Simulation summary

Formula; Space group; Case; Functional; Result; experiment
C3Si; R3m, no. 160; -; MACE-MPA-0 (machine-learned potential); heat of formation 0.44 eV atom⁻¹; -
Co4NiSi10; Immm; +1.6% biaxial strain in the (001) plane; r²SCAN; "a-axis length 3.822 Å; unit-cell edge length b 5.401 Å; c-axis length 18.56 Å; density 4.987 g/cc; mean NN distance 2.297 Å; smallest first-neighbour distance of cobalt 2.286 Å"; -
Re2Se3S; -; isolated sheet; HSE; theoretical smallest direct gap 2.023 eV; -
MnFeNi2; Pmmm, no. 47; (001) in-plane biaxial strain of -1.2%; GGA-PBEsol; theoretical E_g 0.00 eV; -
Bi2Sc2Se3Te3; Cm, no. 8; 1.5 GPa; PBE+D3(BJ); "maximum first-shell Se–neighbour separation r_max 3.263 Å; ΔV/V -6.171 %"; -
bcc gallium; Im-3m, no. 229; -; GGA-PBE; DOS within ~0.2 eV of E_F 0.413 states/eV per atom; -
Zn2SeTe; P3m1, no. 156; uniaxial strain ∥ [0001]: +1%; Stillinger-Weber (force field); atomic volume 25.8 Å3/atom; -
W2ReS6; -; isolated sheet; GGA-PBEsol; DOS within ~0.2 eV of E_F 0.500 states/eV per atom; -
SnNb3Ge4; Pmm2, no. 25; -; GGA-PBE; DOS within ~0.2 eV of E_F 0.610 states/eV per atom; -
RuRh; R-3m; -2.25% biaxial strain in the (11-20) plane; r²SCAN; atomic volume 13.2 Å3/atom; -
ZnSiO3 (zinc metasilicate); Cm, no. 8; -; GGA-PBEsol; "a-axis length 11.96 Å; unit-cell edge length b 2.819 Å; c-axis length 6.193 Å; density 4.709 g/cc; mean NN distance 1.747 Å; ∠(a, c) of the conventional cell 107.2 deg"; ZnSiO3 (ilmenite, R-3): density = 5.253 g/cm³ (X-ray density, powder X-ray diffraction)
NiAg; R-3m, no. 166; -; MS2; "DOS within ~0.2 eV of E_F 0.571 states/eV per atom; mean carrier speed at the Fermi energy 4.364 10⁵ m/s; spin polarization around the Fermi energy -51.45 %; max. atomic spin moment m_s 1.013 Bohr magnetons"; -